Simulation summary

Task: estimate the DFT (r2SCAN) result for orthorhombic Mg₂Ir₂Zn (space group #71) (remark: the magnetic order is undecided).
Answer: magnetic moment per atom 0.00 μB per atom